First-principles data

Calculations on W diffusion via vacancies in Cu (#225) (substituting for Cu, as a complex with a vacant Cu site) with r2SCAN yield a Q_B(W, TS) from Bader charge analysis of 0.64 e, a m_W at the TS of 0.51 μ_B, a saddle-point relaxation volume of 1.0 Å3 and a minimum W-Cu distance at the transition state of 2.42 Å.
Calculations on the gas-phase reaction AlBr3(py) → AlBr3 + pyridine (py: pyridine) with a collision-limit estimate on PBE0-D3(BJ) (remark: not checked against measurements) yield a log10 k_∞ (s⁻¹), upper bound, 200 °C of -0.1, a log10 k_∞ (s⁻¹), upper bound, 300 °C of 3.1 and a log10 k_∞ (s⁻¹), upper bound, 400 °C of 5.4.
Calculations on slip by 1/2[1-11] on the (110) plane in NiAl (#221) (ε_⊥ = +3% (tension positive), energies as enthalpies at the resulting constant normal stress) with RPBE on r²SCAN geometries (remark: not checked against measurements; the energy rises all the way to the end) yield an unstable stacking energy, atoms relaxed laterally as well as along the fault normal of 563 mJ/m².
Calculations on the reaction N-H* + B2H6 → N-B2H5* + H2 on amorphous Si2N2O with 1.7 NH2, 3.4 OH and 3.4 NH per nm² (1.18 nm² cell, gas at 10 Pa) with transition-state theory on r²SCAN+rVV10 (remark: this method missed its lab check on sticking probabilities; a lower path may exist; its edge-sharing tetrahedra may be unusually reactive; one patch of a glass that a learned potential made; other bonds change too; the slab has a lower form; with estimated vibrations) yield a log10 of the pre-exponential factor for the reaction from the adsorbed state in s⁻¹ at 250 °C of 11.5 and a log10 of the rate constant from the adsorbed state in s⁻¹ at 250 °C of -0.2.
Calculations on the reaction Si-H + H2O → Si-OH + H2 of one molecule with one Si-H bond in a-SiCN:H (39 at.% H, Si36N22C28H54) (one site selected as typical, initial bond length 1.49 Å, attacked Si linked to 1 H and 3 C, leaving-group H to 1 Si) with rev-vdW-DF2 on r²SCAN+rVV10 geometries (remark: not checked against measurements; the glass is a bond-switching model) yield a reactant complex energy with respect to the isolated molecule and the empty glass of -0.26 eV.
Calculations on the gas-phase ion-pair formation e⁻ + Nb(NtBu)Cl → NbCl⁻ + NtBu⁺ (rearranged) + e⁻ with ωB97M-V//ωB97X-D3(BJ) (remark: not checked against measurements; a ground state's spin is unsure) yield a minimum energy thermochemically required for the reaction at 0 K of 10.29 eV.
Calculations on one Co atom on defect-free freestanding single-layer 1H-WS2 with r²SCAN+rVV10 (remark: this method missed its lab check) yield a −ΔE_ads at the most stable site, relative to the free atom of 2.15 eV, a saddle-point energy for permeation relative to the free atom of 0.98 eV, an adsorption energy at the most stable site relative to bulk Co, negative if more stable than the bulk of 2.75 eV and a transition-state energy for passing through the sheet, relative to bulk Co of 5.88 eV.
Calculations on the reaction AlHCl2* → AlHCl* + Cl* on Mo(110) with optB88-vdW//rev-vdW-DF2 (remark: this method puts whole depositions too far uphill) yield a ΔE of reaction with adsorbates at infinite separation of -0.66 eV.
With harmonic transition-state theory on rev-vdW-DF2, we obtain for CH2CHCH2O(a) → CHCHCH2O(a) + H(a) on the Co(0001) facet (remark: this method missed its lab check on barriers) a 200 °C forward rate constant, log10(k/s⁻¹) of 8.5, a 300 °C forward rate constant, log10(k/s⁻¹) of 9.4, a 400 °C forward rate constant, log10(k/s⁻¹) of 9.9 and a 300 °C reverse rate constant per site at unit coverages, log10(k/s⁻¹) of 8.9.
Calculations on interstitial Fe in zinc-blende AlP (F-43m) with r²SCAN with HSE06 band edges (remark: a lower state may be missing) yield a ZPL (e⁻ capture at q = +2) of 1.67 eV, a structural relaxation energy after a defect of charge +2 captures an electron of 0.20 eV, a mean phonon energy of the q → q − 1 electron-capture transition with q = +2 of 45 meV, a lower bound on the Huang–Rhys factor S for electron capture in charge state +2 of 4.4, a configuration-coordinate crossing-point barrier for electron capture by the +2 charge state of 2.72 eV and an emission bandwidth at 300 K for electron capture by a center of charge +2 of 0.27 eV.
With HSE06-D3(BJ)//r²SCAN+rVV10, we obtain for the ligand transfer F* + GeCl4 → Cl* + GeFCl3, which hands Cl to a top Si atom (originally bonded to 3 O and 1 F) on α-cristobalite SiO2(101) with 4.9 F per nm² (1.63 nm² cell) (remark: r2SCAN+rVV10 missed its lab check on barriers) an activation energy E_a, referenced to the adsorbed state of 2.17 eV, a transition-state energy relative to the separated reactants of 1.74 eV, an E_a,rev (from the adsorbed products) of 1.46 eV and an overall barrier including desorption (largest rise from any state to a later one) of 2.17 eV.
With RPBE, we obtain for Cl at the Rh/TiN coincidence phase boundary with (111) planes facing each other and Ti-terminated TiN (solute coverage 1 atom per 1.00 nm², 16:13 coincidence cell, 13.9° rotation, TiN strained -0.4% and -0.4%) (remark: the same calculation in r2SCAN missed its lab check; an idealized interface, with no sites tried inside the TiN; the conductor would break within itself first) a change in Griffith work of interfacial separation per solute atom (Rice-Wang, negative if embrittling), solute on the rhodium fracture surface of -3.97 eV.
Calculations on HfO2 in the tetragonal P42/nmc phase with 9.38% cerium substitution on the cation sublattice (unstressed, disorder represented by a single Hf29Ce3O64 quasirandom cell) with r²SCAN+rVV10 yield a smallest pseudocubic lattice constant of 5.082 Å, a median of the three pseudocubic lattice parameters of 5.089 Å and a longest pseudocubic axis of 5.195 Å.
Calculations on H trapped at a vacancy of Si in TiSi2 (Fddd) (H next to 1 Si and 2 Ti) with RPBE on rescaled r²SCAN geometries (remark: not checked against measurements) yield an E_b of interstitial H to the vacancy (no ZPE, E_b > 0 for attraction) of 0.72 eV and an energy released when the vacancy captures an interstitial H atom (positive if exothermic, with r²SCAN zero-point correction) of 0.75 eV.
With HSE06 on r²SCAN geometries (VASP), we obtain for silicon on a gallium site at a coherent twin boundary (CTB) on (111) in GaAs (#216) (rotation-type twin, net charge +1, vs. the equivalent bulk site on whichever side of the polar fault is lower in energy) (remark: not checked against measurements; uncertain by about 0.005 eV from the potential step across the fault) a segregation energy E_seg (negative if favourable) in locally hexagonal stacking, 1.2 Å from the fault centre on the anion-face side of 0.006 eV and a site energy at 2.0 Å from the fault center toward the cation face (cubic stacking) of -0.016 eV.
Calculations on an antiparallel bilayer of MgCl2 on H-MoTe2 midway between AbA BaC and AbA CbA stacking (sites labeled bottom to top, uppercase for anions and lowercase for cations, strained to the same lattice parameter) with optB86b-vdW (remark: not checked against measurements; sensitive to the choice of valence shells) yield an energy measured from that of the AbA BaC registry of 12.37 meV per unit cell and an interlayer separation measured between the facing planes of atoms of 3.516 Å.
With r²SCAN+rVV10, we obtain for single Mn atom on free-standing ML h-BN with an N-rich 5-7 tilt grain boundary (N-N bonds, misorientation 21.8°) (at the preferred binding site) a z (mid-plane of the sheet = 0) of -1.85 Å, a Mn Bader charge of 1.23 e, a Hirshfeld spin population of Mn, N↑ − N↓ of 4.57 μ_B, a net spin moment of 5 μ_B and a closest Mn–N distance of 1.89 Å.
Calculations on the aqueous cleavage of the In-O bond of In(OH)2(H2O)-OZn(OH)(H2O)2 (a cluster model of an oxide of In, Ga, Zn or Sn, such as IGZO or ITO) by F⁻ (3 added explicit waters, c(etchant) = 1 mol/L, via initial addition of the new group to the metal) with PBE0-D3(BJ)/SMD//B3LYP-D4 (remark: this method missed its lab check; the change with temperature is unreliable; the metal has fewer neighbors than in many solids, so may react far more easily than its film; the metal may hold too few waters; ωB97M-V's barriers on metals are below measured ones; forms with a further bridge, which can be much lower, were left out) yield a log10 of the Eyring rate constant per bond (s⁻¹) at 80 °C and 1 M etchant of 6.5.
Calculations on Lu5Tl3 (P63/mcm) (r2SCAN structure) with r²SCAN with spin–orbit coupling + Boltzmann transport with a constant relaxation time (remark: the same calculation in r2SCAN missed its lab check on Hall coefficients for a constant mean free path; the mean Hall coefficient's sign depends on the scattering that is assumed) yield a weak-field ordinary Hall coefficient at 295 K with the magnetic field along the a axis of -12.4 ×10⁻¹⁰ m³/C, a normal Hall coefficient at 295 K in a weak magnetic field parallel to c (negative for n-type conduction) of -10.1 ×10⁻¹⁰ m³/C and a directionally averaged low-field Hall coefficient R_0 at T = 295 K of -11.6 ×10⁻¹⁰ m³/C.
Calculations on the aqueous cleavage of the Si-Si bond of Si(SiH3)(CH3)(OH)-SiH3 (a cluster model of silicon with carbon) by HF2⁻ (with 3 extra explicit water molecules and 1 M etchant, via an associative route) with ωB97M-V/SMD//B3LYP-D4 (remark: this method missed its lab check) yield a ΔE_el(separated reactants → reactant complex) of -41.2 kJ mol⁻¹, a ΔE_elec of TS1 (Si-F formation) vs. separated reactants of -2.7 kJ mol⁻¹, an electronic energy of adduct IM1 with respect to the separated reactants of -12.8 kJ mol⁻¹, a relative electronic energy of TS2 (Si–Si scission, separated reactants = 0) of 3.8 kJ mol⁻¹, an INT2 electronic energy relative to infinitely separated reactants (bond broken, new substituent on the central atom) of -8.5 kJ mol⁻¹ and a ΔE(TS3) vs. separated reactants (3 H transfers) of 4.5 kJ mol⁻¹.
With rev-vdW-DF2, we obtain for CH2CCH/NiSi2(111) (Si-terminated) a minimum adsorbate–surface C–Si distance of 1.85 Å, a minimum adsorbate–surface C–Ni distance of 2.10 Å, a longest C–H bond in the adsorbed species of 1.11 Å and a max. C-C bond length (adsorbate) of 1.52 Å.
With ωB97M-V/SMD//B3LYP-D4, we obtain for the second transition state in the aqueous cleavage of the Ge-Ge bond of Ge(GeH3)(OH)2-GeH3 (a cluster model of germanium) by water (3 further explicit waters, in pure water, associative path; at this point: Ge-Ge breaks) a Wiberg bond order between the central Ge and the leaving Ge of 0.18, an intrinsic atomic orbital (IAO) charge on the Ge center of 1.28 e and an IAO atomic charge on the departing Ge atom of -0.37 e.
Calculations on the Cu_Ru defect in Ru (#194) with r2SCAN (remark: not checked against measurements) yield a Cu defect formation energy (reference: elemental bulk Cu) of 0.94 eV.
Calculations on the Gd_C defect in 4H-SiC (site 2a, first shell 4 × Si at 1.89 Å on average, μ_i = μ_i(elemental)) with HSE06 (remark: an unsure finite-size correction; the guest's 4f shell is frozen; not checked against measurements) yield a defect formation energy of the +5 charge state for E_F at the valence band edge of 4.73 eV.
With r2SCAN, we obtain for an O atom (bonded to 2 In and 1 Ga; 2.50 Å from the defect) at interstitial H (charge -1; as a hydroxyl; nearest metals Zn at 2.4 Å, Ga at 2.4 Å, Zn at 2.7 Å, In at 3.1 Å and In at 3.3 Å) in InGaZnO4 in the amorphous phase (remark: such values missed their lab check; a learned potential made the glass; metals trap two of the electrons, and in HSE06 such forms are almost never as stable as charge +1; includes a lasting rearrangement of the glass) a ¹⁷O quadrupolar coupling constant C_Q of 4.37 MHz and an electric field gradient asymmetry parameter of 0.69.
Calculations on the gas-phase dissociative ionization e⁻ + HfMeCl2 → HfCl2⁺ + CH3 + 2 e⁻ with r²SCAN-D4//ωB97X-D3(BJ) (remark: not checked against measurements) yield a minimum energy thermochemically required for the reaction at 0 K of 10.53 eV.
Calculations on the V_Si-Sb_Si complex in diamond cubic Si (#227) (spin magnetic moments of 0 and 1 μB in charge states +1 and 0, respectively) with DD-r²SCAN (remark: the spin is unsure; such values missed their lab check) yield a relaxation energy in charge state +1, from the equilibrium geometry of charge state 0 of 0.10 eV, a Huang–Rhys factor S for relaxation in charge state +1 from the geometry of charge state 0 of 5.0, an effective mode energy in charge state +1, one-dimensional +1/0 configuration coordinate of 19 meV, a relaxation energy in charge state 0, from the equilibrium geometry of charge state +1 of 0.11 eV, a Huang–Rhys factor S for relaxation in charge state 0 from the geometry of charge state +1 of 5.3 and an effective mode energy in charge state 0, one-dimensional +1/0 configuration coordinate of 21 meV.
With ωB97M-V/SMD//B3LYP-D4, we obtain for the aqueous cleavage of the Si-O bond of Si(OSiH3)2F-OSiH3 (a cluster model of SiO2) by water (helped by NH4⁺) (with 3 extra explicit water molecules and 1 M etchant, via an associative route) (remark: this method missed its lab check) a free energy of the pre-reaction complex with respect to the isolated reactants at 25 °C of 35.8 kJ mol⁻¹, an activation free energy from the separated reactants to the first transition state (Si–O bond formation) at 25 °C of 54.0 kJ mol⁻¹, a free energy of intermediate 1 (adduct) at 25 °C with respect to the separated reactants of 45.1 kJ mol⁻¹, a Gibbs free energy change from the separated reactants to the second intermediate, an adduct, at 25 °C of 66.3 kJ mol⁻¹, a Gibbs free energy change for forming the third intermediate (adduct) from the isolated reactants at 25 °C of 64.6 kJ mol⁻¹ and a relative Gibbs energy of the post-reaction complex (25 °C, separated reactants as zero) of 36.8 kJ mol⁻¹.
With one-shot HSE06 on r²SCAN+rVV10 orbitals and geometries, we obtain for a substrate-free Hf0.5Zr0.5O2 film 8 cation layers thick, cut parallel to the (100) plane of the tetragonal P42/nmc crystal ((hkl) in the 3.6 × 3.6 × 5.2 Å cell setting, Hf/Zr ordered in alternate planes, 1×2 in-plane supercell, no adsorbates) (remark: not checked against measurements) an energy of the parent bulk crystal relative to the bulk monoclinic (P21/c) phase of 125.5 meV per cation.
With rev-vdW-DF2, we obtain for the reaction CH3CH2CH2CH2* → CH3CH2CH2CH* + H* on Rh(211) (remark: not checked against measurements) a ΔE of reaction with adsorbates at infinite separation of -0.19 eV.
With r²SCAN+rVV10, we obtain for an N atom (bonded to 2 C) of gaseous N,N'-diisopropylformamidine (HiPr-fmd) (isolated molecule) a minimum bond distance r_min(N–C) of 1.27 Å and a longest N–C bond length of 1.45 Å.
Calculations on the gas-phase dissociative ionization e⁻ + Mo(CO)4(CNMe) → Mo(CO)3(CNMe)⁺ + CO + 2 e⁻ (CNMe: methyl isocyanide) with r²SCAN-D4//ωB97X-D3(BJ) (remark: not checked against measurements) yield a minimum energy thermochemically required for the reaction at 0 K of 9.15 eV.